We ran PET-OMat-S (machine-learned potential) on HgS₄Se₂Zn₅ (P3m1, no. 156) and found that its VRH shear modulus G is 27.47 GPa, its Young's modulus (Voigt–Reuss–Hill average) is 71.53 GPa, its elastic tensor component C11 is 96.41 GPa, its elastic tensor component C12 is 44.75 GPa, its elastic tensor component C13 is 35.61 GPa and its elastic tensor component C33 is 116.9 GPa. We ran DFT (PBEsol) on Al₅As₂Sb₃ (I4̄m2, no. 119) and found that its B0 is 60 GPa. We ran DFT (r2SCAN) on yttrium orthoaluminate (YAlO₃) (Imma, no. 74) (uniaxial [100] strain of -3%, laterally clamped) (remark: without LO-TO splitting) and found that its highest-frequency Γ mode without LO–TO splitting is 820 cm-1. When PtZnZr₄ (Cmmm, no. 65) is calculated with DFT (r2SCAN), the lowest optical phonon frequency at Γ (imaginary shown as negative) is 33.87 cm-1.